Computed values

Compound & Space group & Method & Remark & Result & experiment \\
\hline
ZnGe4Te5 & No. 156 & r²SCAN+rVV10 & - & D_calc 6.01 g/cm3; energy relative to the most stable decomposition products 44 meV per atom; cohesive energy Ec 3.15 eV atom⁻¹ & - \\
GaIn2AsSe3 & No. 156 & r²SCAN with independent particles and HSE06's gap, where absorption reaches 1 per μm & by direct transitions alone, 0.33 eV above the indirect gap & optical absorption edge taken at α = 1 μm⁻¹ 1.62 eV & - \\
VLiCl6 & No. 148 & r²SCAN+rVV10 & - & magnetic moment per atom 0.00 Bohr magnetons per atom & - \\
Mg2GeSe4 & No. 121 & DD-r²SCANH with spin-orbit coupling & - & calculated energy band gap 3.53 eV & Mg2GeSe4 (orthorhombic, Pnma): band gap 2.02 eV (single crystal) \\